First-principles data

| Formula | Symmetry | Case | Theory | Specific surface energy [J/m²] |
|---|---|---|---|---|
| S | I4<sub>1</sub>/acd | (110) facet | r2SCAN+D4 | 0.11 |
| Ba1 K1 Mo1 Nb1 O6 | Fddd | (010) facet | DFT-r2SCAN | 1.34 |
| Mg1 N4 Ta2 Ti1 | Pmma | (001) facet | DFT-r2SCAN | 2.32 |
| Ge1 Hf2 Ni9 | P4/mmm | (100) facet, no spin | DFT-PBEsol | 2.55 |
| Na1 S2 V1 | I-42d | (101) facet | DFT-r2SCAN | 0.46 |
| BaAgAs | P-6m2 | (0001) surface | DFT-r2SCAN | 0.79 |
| Ba1 Cu1 Te3 Ti1 | Cmcm | (131) facet | DFT-PBEsol | 0.38 |
| Al1 W4 | I4/m | (110) facet | DFT-r2SCAN | 3.21 |